{"compound": "InGa7As8", "space_group": "Pm", "system": "neutral In on the Ga site (site 2 of 7), 32-atom cell, from the pure elements", "method": "PET-MAD-S 1.6+D3(BJ) (machine-learned potential)", "E_form [eV]": 0.3}
{"compound": "Zr2AuAg", "space_group": "P4/mmm", "system": "neutral Zr vacancy, 32-atom cell, from the pure elements", "method": "HSE06", "remark": "doubtful: it includes the strain energy of another functional's geometry", "E_form [eV]": 1.7}
{"compound": "NiSiO3", "space_group": "C2/c", "system": "neutral Ni vacancy (4-fold site), 40-atom cell, from the pure elements", "method": "r²SCAN", "E_form [eV]": 3.7}
{"compound": "CuInGa4Se8", "space_group": "P-42m", "system": "neutral native Ga interstitial, 28-atom cell, from the pure elements", "method": "r²SCAN+D4", "E_form [eV]": 2.4}
{"compound": "Sc4RuCo", "space_group": "I422", "system": "neutral Co vacancy, 24-atom cell, from the pure elements", "method": "SevenNet-0 (machine-learned potential)", "E_form [eV]": 0.8}
{"compound": "GeSi7", "space_group": "Pmma", "system": "neutral Si on the Ge site, 32-atom cell, Si-rich", "method": "WC", "E_form [eV]": 0.0}
{"compound": "Ti5NbRu6", "space_group": "Immm", "system": "neutral N interstitial defect, 24-atom cell, from the pure elements", "method": "r²SCAN+D3(BJ)", "E_form [eV]": -0.4}
{"compound": "double perovskite Cs2NaFeCl6", "space_group": "Fm-3m", "system": "neutral Cl vacancy, 30-atom cell, from the pure elements", "method": "r²SCAN+rVV10", "remark": "doubtful: it includes the strain energy of another functional's geometry", "E_form [eV]": 2.0}
{"compound": "TaTi2SnSe8", "space_group": "P3m1", "system": "neutral Se vacancy (site 2 of 8), 36-atom cell, from the pure elements", "method": "MACE-MPA-0 (machine-learned potential)", "remark": "doubtful: it includes the strain energy of another functional's geometry", "E_form [eV]": 0.7}
{"compound": "In2Al5P5As2", "space_group": "R3m", "system": "neutral As vacancy (site 2 of 2), 42-atom cell, from the pure elements", "method": "HSE06", "remark": "doubtful: it includes the strain energy of another functional's geometry", "E_form [eV]": 4.7}
{"compound": "Pt9Zn2In", "space_group": "P4/mmm", "system": "neutral Zn vacancy, 24-atom cell, from the pure elements", "method": "HSE06", "remark": "doubtful: it includes the strain energy of another functional's geometry", "E_form [eV]": 2.7}
{"compound": "KMnCl3", "space_group": "P21/m", "system": "neutral Mn interstitial, 30-atom cell, from the pure elements", "method": "PET-OMat-S (machine-learned potential)", "remark": "not the ground state", "E_form [eV]": 2.6}